DFT results

| crystal | method | remark | thermochemical threshold energy at 0 K [eV] |
|---|---|---|---|
| gas-phase dissociative electron attachment e⁻ + MgCp(SH) → Mg(SH)⁻ + Cp | PBE0-D3(BJ)//ωB97X-D3(BJ) | not checked against measurements | 2.09 |
| dissociative attachment process e + SiH2F → F⁻ + SiH2 in the gas phase | ωB97M-V//ωB97X-D3(BJ) | not checked against measurements | 1.92 |
| Cl⁻ + Ru(NH2)⁺ ion-pair channel of gas-phase RuCl(NH2) under electron impact | r²SCAN-D4//ωB97X-D3(BJ) | not checked against measurements | 7.94 |
| gas-phase dissociative ionization e⁻ + LaHEt2 → LaEt2 + H⁺ + 2 e⁻ | PBE0-D3(BJ)//ωB97X-D3(BJ) | not checked against measurements | 16.51 |